Simulation summary

1. Sc5Ni2Bi (space group I4/mcm, #140): r2SCAN Sc-site μ_spin magnitude (incl. SOC) 0.13 Bohr magnetons, net spin moment with SOC 1.35 μB per formula unit
2. CdSnSbP (space group I2_12_12_1, #24): HSE06 theoretical minimum vertical gap between the valence and conduction bands 0.38 eV, bandgap calculated with spin–orbit coupling (SOC) 0.23 eV, theoretical SOC-corrected minimum direct gap 0.23 eV
3. TlWSbO6 (space group Ima2, #46): r²SCAN shifted to the HSE06 gap refractive index along the a axis at 589 nm 2.17, RI at 589 nm (along b) 2.17, index of refraction along c at a wavelength of 589 nm 2.15
4. HfVP (space group Pnma, #62): r2SCAN volume-normalized absorption cross section of a small nanosphere in water (400–700 nm) 13 μm²/μm³, volume-normalized absorption cross section of a small nanosphere in water (700–1350 nm) 5.0 μm²/μm³
5. Tl2CdGeSe4 (space group I-42m, #121): r²SCAN+rVV10 energy above hull (E_hull) 0.0 meV per atom, cohesive energy per atom 3.14 eV per atom, ρ 7.01 g cm⁻³, E_form (SOC) -0.488 eV per atom; vs measured: density = 6.995 g/cm³ (tetragonal, calculated from X-ray cell)
6. YPdZnIn (space group F-43m, #216): r2SCAN minimum Pd–In interatomic distance 2.93 Å, minimum Y–Pd interatomic distance 2.93 Å, minimum Y–Zn interatomic distance 2.93 Å
7. Ba2PdAl7 (space group P-4m2, #115): r2SCAN CIELAB lightness 81, colour parameter a* -1, CIELAB b* (+ yellow, − blue) 1, chroma (C*_ab) 1
8. Sr3B2Se6 (space group C2/c, #15): r²SCAN+rVV10 energy spacing of the two uppermost valence bands 0.06 eV
9. Y2Cu3ZnGe4 (space group P-4m2, #115): r2SCAN EFG tensor eigenvalue V_zz for Y 3.91 ×10²¹ V/m², asymmetry parameter of the electric field gradient at Y 0.14, EFG tensor eigenvalue V_zz for Zn -1.95 ×10²¹ V/m², asymmetry parameter of the electric field gradient at Zn 0.00, absolute value of eQV_zz/h at the zinc nucleus 5.74 MHz, Zn NQR frequency ν_NQR (highest line) 1.72 MHz
10. BaSrF4 (space group I41/amd): HSE06 theoretical energy band gap 8.76 eV
11. NaPuWO4(SeO4) (space group I-4, #82): r2SCAN effective density of states for holes at room temperature 1.2e+21 cm^-3, energy offset ΔE to the next same-spin valence band 0.17 eV
12. Ni(VO)2(PO4)2 (space group P21/c): r²SCAN+U K/G 1.78, longitudinal speed of sound 7.13 km s⁻¹, transverse elastic wave velocity v_t 4.04 km s⁻¹, v_m 4.49 km s⁻¹, T_D 596 K, κ_min 1.7 W/m-K
13. LaYPdPt (space group Amm2, #38): r2SCAN bulk modulus B_0 88 GPa
14. Ti3Pd2 (space group P4/mmm, #123): r2SCAN ΔE_f -0.44 eV per atom
15. Ta2Mn3Ir (space group R-3m, #166): r2SCAN C11 307 GPa, C12 99.8 GPa, C13 101 GPa, C33 388 GPa, C44 131 GPa, C14 16.7 GPa
16. Sr2ZnIn3 (space group Pmm2, #25): r2SCAN wavelength of the reflectance dip 440 nm, reflectivity at the dip wavelength 40 %